Ba₂SnSe₂S₂ (P2₁/m) by GW (G0W0 from HSE06) => calculated electronic band gap 3.45 eV